Simulation summary

| formula | symmetry | functional | result |
|---|---|---|---|
| GeSb3Se6 | R3 | r2SCAN+rVV10 | electric field gradient Vzz at Ge 0.16 ×10²¹ V/m²; EFG asymmetry parameter η at the Ge site 0.00; modulus of the germanium nuclear quadrupole coupling e²Qq/h 0.774 MHz; Ge NQR frequency ν_NQR (highest line) 0.129 MHz |
| tetragonal Ca2PdZn7 | P-4m2 | DFT-r2SCAN | electric field gradient Vzz at Ca 0.51 ×10²¹ V/m²; EFG asymmetry parameter η at the Ca site 0.48; modulus of the calcium nuclear quadrupole coupling e²Qq/h 0.507 MHz; Ca NQR frequency ν_NQR (highest line) 0.106 MHz; electric field gradient Vzz at Pd 1.00 ×10²¹ V/m²; EFG asymmetry parameter η at the Pd site 0.00 |
| rhombohedral Mg2Au4ZnAl | R-3m | DFT-r2SCAN | electric field gradient Vzz at Mg 0.02 ×10²¹ V/m²; electric field gradient Vzz at Zn 0.23 ×10²¹ V/m²; EFG asymmetry parameter η at the Zn site 0.00; modulus of the zinc nuclear quadrupole coupling e²Qq/h 0.666 MHz; Zn NQR frequency ν_NQR (highest line) 0.200 MHz; electric field gradient Vzz at Al -0.17 ×10²¹ V/m² |
| monoclinic TaNb2Se4 | C2/m | DFT-r2SCAN | electric field gradient Vzz at Ta -7.62 ×10²¹ V/m²; EFG asymmetry parameter η at the Ta site 0.47; modulus of the tantalum nuclear quadrupole coupling e²Qq/h 584 MHz; Ta NQR frequency ν_NQR (highest line) 122 MHz; electric field gradient Vzz at Nb 1.40 ×10²¹ V/m²; EFG asymmetry parameter η at the Nb site 0.85 |
| rhombohedral Na4In3GaO8 | R-3m | DFT-r2SCAN | electric field gradient Vzz at In 5.64 ×10²¹ V/m²; EFG asymmetry parameter η at the In site 0.26; modulus of the indium nuclear quadrupole coupling e²Qq/h 105 MHz; In NQR frequency ν_NQR (highest line) 17.4 MHz; electric field gradient Vzz at Ga 1.76 ×10²¹ V/m²; EFG asymmetry parameter η at the Ga site 0.00 |
| RbP7 | Pbcm | r2SCAN+rVV10 | electric field gradient Vzz at Rb -3.42 ×10²¹ V/m²; EFG asymmetry parameter η at the Rb site 0.20; modulus of the rubidium nuclear quadrupole coupling e²Qq/h 11.0 MHz; Rb NQR frequency ν_NQR (highest line) 5.56 MHz |
| orthorhombic Na3BaSr2As2P | Amm2 | r2SCAN+rVV10 | electric field gradient Vzz at P -1.12 ×10²¹ V/m²; EFG asymmetry parameter η at the P site 0.38 |
| rutile ZnF2 | P42/mnm | DFT-r2SCAN | electric field gradient Vzz at Zn 2.05 ×10²¹ V/m²; EFG asymmetry parameter η at the Zn site 0.09; modulus of the zinc nuclear quadrupole coupling e²Qq/h 6.04 MHz; Zn NQR frequency ν_NQR (highest line) 1.81 MHz; electric field gradient Vzz at F -8.39 ×10²¹ V/m²; EFG asymmetry parameter η at the F site 0.40 |
| Ra2InO3F | P4/nmm | DFT-r2SCAN | electric field gradient Vzz at In 6.27 ×10²¹ V/m²; EFG asymmetry parameter η at the In site 0.00; modulus of the indium nuclear quadrupole coupling e²Qq/h 117 MHz; In NQR frequency ν_NQR (highest line) 19.5 MHz; electric field gradient Vzz at F 0.24 ×10²¹ V/m²; EFG asymmetry parameter η at the F site 0.00 |
| hexagonal Gd3AgSiS7 | P63 | DFT-r2SCAN | electric field gradient Vzz at Ag 16.8 ×10²¹ V/m²; EFG asymmetry parameter η at the Ag site 0.00; electric field gradient Vzz at Gd -9.66 ×10²¹ V/m²; EFG asymmetry parameter η at the Gd site 0.61; modulus of the gadolinium nuclear quadrupole coupling e²Qq/h 297 MHz; Gd NQR frequency ν_NQR (highest line) 157 MHz |
| rhombohedral La6OsO12 | R-3 | DFT-r2SCAN | electric field gradient Vzz at La -20.6 ×10²¹ V/m²; EFG asymmetry parameter η at the La site 0.61; modulus of the lanthanum nuclear quadrupole coupling e²Qq/h 103 MHz; La NQR frequency ν_NQR (highest line) 21.1 MHz |
| hexagonal NiAl6Si2 | P-62m | DFT-r2SCAN | electric field gradient Vzz at Ni 0.38 ×10²¹ V/m²; EFG asymmetry parameter η at the Ni site 0.00; modulus of the nickel nuclear quadrupole coupling e²Qq/h 1.51 MHz; Ni NQR frequency ν_NQR (highest line) 0.753 MHz; electric field gradient Vzz at Si 0.99 ×10²¹ V/m²; EFG asymmetry parameter η at the Si site 0.00 |
| rhombohedral ZnMn3Cr8S16 | R3m | DFT-r2SCAN | electric field gradient Vzz at Zn 0.026 ×10²¹ V/m²; EFG asymmetry parameter η at the Zn site 0.00; modulus of the zinc nuclear quadrupole coupling e²Qq/h 0.076 MHz; Zn NQR frequency ν_NQR (highest line) 0.023 MHz |
| tetragonal Sr2Pt4Al3Sn | P-4m2 | DFT-r2SCAN | electric field gradient Vzz at Sr 2.41 ×10²¹ V/m²; EFG asymmetry parameter η at the Sr site 0.35; modulus of the strontium nuclear quadrupole coupling e²Qq/h 17.7 MHz; Sr NQR frequency ν_NQR (highest line) 2.93 MHz; electric field gradient Vzz at Sn -3.75 ×10²¹ V/m²; EFG asymmetry parameter η at the Sn site 0.00 |
| MnP2O6 | C2/c | r2SCAN+U | electric field gradient Vzz at Mn -2.47 ×10²¹ V/m²; EFG asymmetry parameter η at the Mn site 0.67; modulus of the manganese nuclear quadrupole coupling e²Qq/h 19.7 MHz; Mn NQR frequency ν_NQR (highest line) 5.50 MHz; electric field gradient Vzz at P -7.49 ×10²¹ V/m²; EFG asymmetry parameter η at the P site 0.31 |
| CsFe2Br8 | C2/m | r2SCAN+U+rVV10 | electric field gradient Vzz at Cs 4.30 ×10²¹ V/m²; EFG asymmetry parameter η at the Cs site 0.29; modulus of the cesium nuclear quadrupole coupling e²Qq/h 0.356 MHz; Cs NQR frequency ν_NQR (highest line) 0.076 MHz; electric field gradient Vzz at Fe 4.63 ×10²¹ V/m²; EFG asymmetry parameter η at the Fe site 0.31 |
| tetragonal FeRuAl2 | P4/mmm | DFT-r2SCAN | electric field gradient Vzz at Fe 5.83 ×10²¹ V/m²; EFG asymmetry parameter η at the Fe site 0.11; electric field gradient Vzz at Ru -3.84 ×10²¹ V/m²; EFG asymmetry parameter η at the Ru site 0.04; modulus of the ruthenium nuclear quadrupole coupling e²Qq/h 42.7 MHz; Ru NQR frequency ν_NQR (highest line) 12.8 MHz |
| tetragonal NbSiTe | P4/nmm | r2SCAN+rVV10 | electric field gradient Vzz at Nb -2.23 ×10²¹ V/m²; EFG asymmetry parameter η at the Nb site 0.00; modulus of the niobium nuclear quadrupole coupling e²Qq/h 17.3 MHz; Nb NQR frequency ν_NQR (highest line) 2.88 MHz; electric field gradient Vzz at Si -4.64 ×10²¹ V/m²; EFG asymmetry parameter η at the Si site 0.00 |
| monoclinic Zn2NiF6 | C2/m | r2SCAN+U | electric field gradient Vzz at Zn -4.91 ×10²¹ V/m²; EFG asymmetry parameter η at the Zn site 0.94; modulus of the zinc nuclear quadrupole coupling e²Qq/h 14.5 MHz; Zn NQR frequency ν_NQR (highest line) 3.87 MHz; electric field gradient Vzz at Ni -8.36 ×10²¹ V/m²; EFG asymmetry parameter η at the Ni site 0.05 |
| monoclinic Hf2TaTe6 | C2/m | r2SCAN+rVV10 | electric field gradient Vzz at Hf -13.1 ×10²¹ V/m²; EFG asymmetry parameter η at the Hf site 0.18; modulus of the hafnium nuclear quadrupole coupling e²Qq/h 1064 MHz; Hf NQR frequency ν_NQR (highest line) 227 MHz; electric field gradient Vzz at Ta -17.2 ×10²¹ V/m²; EFG asymmetry parameter η at the Ta site 0.41 |
| orthorhombic PdPt5Zn2 | Pbam | DFT-r2SCAN | electric field gradient Vzz at Pd -2.71 ×10²¹ V/m²; EFG asymmetry parameter η at the Pd site 0.29; modulus of the palladium nuclear quadrupole coupling e²Qq/h 43.2 MHz; Pd NQR frequency ν_NQR (highest line) 12.7 MHz; electric field gradient Vzz at Zn 0.33 ×10²¹ V/m²; EFG asymmetry parameter η at the Zn site 0.48 |
| orthorhombic TcBr4 | Pbca | r2SCAN+rVV10 | electric field gradient Vzz at Tc 2.77 ×10²¹ V/m²; EFG asymmetry parameter η at the Tc site 0.24; modulus of the technetium nuclear quadrupole coupling e²Qq/h 8.65 MHz; Tc NQR frequency ν_NQR (highest line) 1.43 MHz |
| orthorhombic Zr2Ga2Al | Fdd2 | DFT-r2SCAN | electric field gradient Vzz at Zr -2.62 ×10²¹ V/m²; EFG asymmetry parameter η at the Zr site 0.87; modulus of the zirconium nuclear quadrupole coupling e²Qq/h 11.2 MHz; Zr NQR frequency ν_NQR (highest line) 3.01 MHz; electric field gradient Vzz at Ga 6.94 ×10²¹ V/m²; EFG asymmetry parameter η at the Ga site 0.58 |
| Sc3SnS6 | R-3 | DFT-r2SCAN | electric field gradient Vzz at Sc 2.26 ×10²¹ V/m²; EFG asymmetry parameter η at the Sc site 0.52; modulus of the scandium nuclear quadrupole coupling e²Qq/h 12.0 MHz; Sc NQR frequency ν_NQR (highest line) 2.50 MHz |